1. polar orthorhombic phase (Pca21) of bulk Hf0.5Zr0.5O2, ordered alloy, at -2% biaxial strain in its (001) plane: r²SCAN+rVV10 (remark: not checked against measurements) edge a of its 12-atom cell 5.140 Å, edge b of its 12-atom cell 4.934 Å, edge c of its 12-atom cell 5.127 Å